Computed values

When the band of the rock of CH3 bonded to C (mixed with the O-C stretch of CH3 bonded to O; C-C stretch of CH2 bonded to C and Si; the higher in wavenumber of 2 such; one mode per cell) at the reacting site after the step O-H* + Si(nPr)(OMe)3 → O-Si(nPr)(OMe)2* + MeOH on amorphous SiO2 surface model (OH coverage = 4.1 nm⁻²) (cell area 1.5 nm²) is calculated with rev-vdW-DF2 (remark: not checked against measurements; one small patch, and a learned potential made the glass; the product may have lower forms), the IR intensity per cell with the field normal to the surface is 3.9 km/mol. When the band of the umbrella of GeH3 bonded to Ge (one mode per cell) at the reacting site before the step GeH3* → GeH* + H2(g) (at the two atoms of one dimer (Ge-GeH3 and Ge-H)) on Si(001)-(2×1) surface terminated with hydrogen except at the reaction site (cell area 2.4 nm²) is calculated with PBEsol (remark: not checked against measurements; rough, from few k-points), the in-plane IR intensity per cell (x + y) is 150 km/mol.